Calculated properties

CuAgCdGeTe4 in I-4; r2SCAN+D3(BJ)-ATM+SOC; mixing energy relative to Cu2CdGeTe4 and Ag2CdGeTe4 in the I-42m structure -0.494 meV per atom